Computed values

compound	case	functional	remark	result
amorphous In-Ga oxide (In:Ga = 3:1)	O atom (bonded to 2 In and 1 Ga; 3.60 Å from the defect) at an O vacancy (charge +2; the missing O was bonded to 3 In and 1 Ga; nearest metals In at 2.1 Å, In at 2.2 Å, In at 2.6 Å, Ga at 2.6 Å and In at 3.6 Å)	LAK on r²SCAN geometries	such values missed their lab check; a learned potential made the glass	quadrupole coupling C_Q of ¹⁷O 3.61 MHz
amorphous indium gallium zinc oxide with an atomic ratio of In:Ga:Zn = 5:1:3	O atom (bonded to 3 In and 1 Zn at 2.04 to 2.27 Å), defect-free, quenched sample 6	HSE06 on r²SCAN geometries	such values missed their lab check; a learned potential made the glass	quadrupole coupling C_Q of ¹⁷O 1.95 MHz
amorphous Ga-Zn oxide (Ga:Zn = 1:1)	O atom (bonded to 2 Ga and 1 Zn at 1.84 to 2.01 Å), defect-free, quenched sample 6	HSE06 on r²SCAN geometries	such values missed their lab check; a learned potential made the glass	quadrupole coupling C_Q of ¹⁷O 5.88 MHz
amorphous oxide of In and Ga in the atomic ratio 1:2	O atom (bonded to 1 In and 2 Ga; 3.83 Å from the defect) at an O vacancy (charge 0; the missing O was bonded to 1 In and 2 Ga; nearest metals Ga at 1.6 Å, In at 1.7 Å, Ga at 1.9 Å, Ga at 3.0 Å and Ga at 3.4 Å)	HSE06 on r²SCAN geometries	such values missed their lab check; a learned potential made the glass	quadrupole coupling C_Q of ¹⁷O 5.44 MHz
amorphous oxide of In and Zn in the atomic ratio 1:2	O atom (bonded to 1 In and 3 Zn; 2.85 Å from the defect) at interstitial H (charge +1; as a hydroxyl; nearest metals Zn at 2.4 Å, Zn at 2.4 Å, Zn at 2.5 Å, Zn at 2.6 Å and In at 2.8 Å)	LAK on r²SCAN geometries	such values missed their lab check; a learned potential made the glass	quadrupole coupling C_Q of ¹⁷O 1.32 MHz
amorphous indium gallium zinc oxide with an atomic ratio of In:Ga:Zn = 2:3:1	O atom (bonded to 1 In, 2 Ga and 1 Zn at 1.98 to 2.45 Å), defect-free, quenched sample 6	HSE06 on r²SCAN geometries	such values missed their lab check; a learned potential made the glass	quadrupole coupling C_Q of ¹⁷O -1.59 MHz
amorphous oxide of In and Ga in the atomic ratio 1:5	O atom (neighbours Ga at 1.83 Å (which has 4 O), Ga at 1.95 Å (5 O), In at 2.07 Å (4 O); 2.74 Å from the defect) at an O vacancy (charge +2; the missing O was bonded to 1 In and 2 Ga; nearest metals Ga at 2.2 Å, Ga at 2.4 Å, Ga at 2.8 Å, Ga at 2.8 Å and In at 2.9 Å)	HSE06 on r²SCAN geometries	such values missed their lab check; a learned potential made the glass	quadrupole coupling C_Q of ¹⁷O 6.17 MHz; field-gradient asymmetry η 0.47
amorphous In-Ga-Zn oxide (In:Ga:Zn = 4:1:1)	O atom (bonded to 3 In; to 4 In without the defect; 3.67 Å from the defect) at interstitial H (charge -1; as a hydroxyl; nearest metals Ga at 2.4 Å, In at 2.7 Å, In at 2.7 Å, In at 2.9 Å and In at 3.1 Å)	r²SCAN	such values missed their lab check; a learned potential made the glass; metals trap two of the electrons, and in HSE06 such forms are almost never as stable as charge +1; includes a lasting rearrangement of the glass	quadrupole coupling C_Q of ¹⁷O 3.54 MHz; field-gradient asymmetry η 0.07
amorphous indium gallium zinc oxide with an atomic ratio of In:Ga:Zn = 10:1:1	O atom (bonded to 3 In and 1 Ga; 2.42 Å from the defect) at interstitial H (charge -1; as H on metal; nearest metals In at 1.9 Å, In at 2.1 Å, Ga at 2.3 Å, Ga at 2.6 Å and In at 2.8 Å)	r²SCAN	such values missed their lab check; a learned potential made the glass; usually not the lowest form at this charge	quadrupole coupling C_Q of ¹⁷O -3.90 MHz; field-gradient asymmetry η 0.89
amorphous oxide of In and Ga in the atomic ratio 1:1	O atom (bonded to 1 In and 2 Ga; 2.68 Å from the defect) at an O vacancy holding one H (charge -1; as H on metal; the missing O was bonded to 1 In and 3 Ga; nearest metals In at 1.5 Å, Ga at 1.7 Å, Ga at 2.1 Å, Ga at 2.7 Å and Ga at 3.0 Å)	r²SCAN	such values missed their lab check; a learned potential made the glass; metals trap two of the electrons, and in HSE06 such forms are almost never as stable as charge +1; includes a lasting rearrangement of the glass	quadrupole coupling C_Q of ¹⁷O 5.00 MHz; field-gradient asymmetry η 0.47
amorphous oxide of In and Ga in the atomic ratio 2:1	O atom (bonded to 4 In; 3.71 Å from the defect) at an O vacancy (charge +2; the missing O was bonded to 2 In and 1 Ga; nearest metals Ga at 2.0 Å, In at 2.3 Å, In at 2.6 Å, Ga at 2.9 Å and Ga at 3.7 Å)	r²SCAN	such values missed their lab check; a learned potential made the glass	quadrupole coupling C_Q of ¹⁷O 3.77 MHz; field-gradient asymmetry η 0.40
amorphous indium gallium zinc oxide with an atomic ratio of In:Ga:Zn = 3:2:1	O atom (bonded to 1 In and 2 Ga; 3.96 Å from the defect) at interstitial H (charge +1; as a hydroxyl; nearest metals Zn at 2.3 Å, In at 2.4 Å, In at 2.6 Å, In at 2.7 Å and In at 3.5 Å)	HSE06 on r²SCAN geometries	such values missed their lab check; a learned potential made the glass	quadrupole coupling C_Q of ¹⁷O 5.50 MHz